Simulation summary

r2SCANh predicts that Zn2Cd2Te3Se (No. 5) has a calculated smallest direct band-gap energy E_g,dir of 1.83 eV, a calculated E_g (with SOC) of 1.60 eV, a density of 5.66 g/cc and a decomposition energy ΔE_d (compound minus competing phases) of 27 meV/atom.
full matrix elements in PBEsol, on HSE06's bands gives CdMgTe2 (No. 115) an electron mobility calculated with full electron–phonon matrix elements of 560 cm2/V·s.
r²SCAN gives molybdenum dinitride (No. 187) a magnetic moment per atom of 0.00 Bohr magnetons per atom.
HSE gives AlGaZn3O6 (No. 160) a calculated smallest direct band-gap energy E_g,dir of 3.08 eV and a calculated E_g (with SOC) of 3.07 eV.
r2SCAN+rVV10 predicts that Pd3Ge (I4/mcm) has a G-modulus of 52 GPa and an elastic modulus of 142 GPa.
r2SCAN+rVV10 predicts that GaIn2BiS6 (No. 11) has a formation energy from the elements of -0.72 eV atom⁻¹.
r²SCAN gives Y2Se2S (No. 71) a lattice thermal conductivity along the a axis at 300 K from the Boltzmann transport equation with r2SCAN of 10.01 W/m·K, a κ_L along b at 300 K (r2SCAN, phonon BTE) of 8.43 W/m·K, a κ_L along c at 300 K (r2SCAN-BTE) of 4.32 W/m·K, a thermal-conductivity-weighted median phonon mean free path at 300 K from r2SCAN BTE calculations of 40.4 nm, a Tr(κ_L)/3 of the isotopically pure material at 300 K (BTE, r2SCAN functional) of 7.70 W/m·K and a τ_4ph⁻¹/τ_tot⁻¹ for heat-carrying modes (r2SCAN-BTE, T = 300 K) of 7.3 %.
HSE predicts that Mg3Cs2Te4 (No. 72) has a κ_lat (a axis, 300 K, HSE06 BTE) of 0.63 W/m·K, a phononic thermal conductivity κ_ph parallel to the crystallographic b axis at 300 K from the BTE at the HSE06 level of 0.55 W/m·K, a HSE06 κ_ph(300 K) along the crystallographic c axis from the Peierls–Boltzmann equation of 0.33 W/m·K, a phonon mean free path at 50% cumulative lattice thermal conductivity at 300 K (BTE, HSE06) of 5.7 nm, a κ_L,avg (300 K, isotopically pure, BTE, HSE06) of 0.51 W/m·K and a four-phonon scattering fraction for heat-carrying phonons at 300 K (BTE, HSE06) of 19.2 %.
vdW-DF-cx gives β-arsenic telluride a magnetic moment per atom of 0.00 Bohr magnetons per atom.
r2SCAN+U gives Mo4Gd4O11 (No. 55) a lowest optical phonon frequency of 42 cm⁻¹.
HSE06+D3 predicts that chalcopyrite AlGaN2 has a frequency of the highest optical mode at Γ calculated with the HSE06 hybrid functional, neglecting LO–TO splitting of 751 cm⁻¹, an absolute Raman efficiency of the dominant line above 50 cm⁻¹ at the HSE06 level of 32.0 10⁻⁹ per cm and steradian, a strongest-peak-to-total Raman area ratio A_peak/A_total (HSE06) of 35 % and a total Raman scattering efficiency above 50 cm⁻¹ (HSE06, LO modes excluded) of 90.2 10⁻⁹ per cm and steradian.
r2SCANh predicts that Bi4GeSe7 (P-3m1) has a volume per atom of 28.8 Å3/atom.
HSE gives monazite-type lanthanum arsenate (No. 14) a volume per atom of 13.9 Å3/atom.
GGA-PBEsol gives Mg2BO3F (No. 62) a G-modulus of 59 GPa and an elastic modulus of 153 GPa.
r²SCAN gives ZnTi3N (No. 221) a G-modulus of 100 GPa and an elastic modulus of 251 GPa.
r²SCAN predicts that the (30-32) surface of Fe6Ge2Si (P-62m) has a work function of 4.38 eV.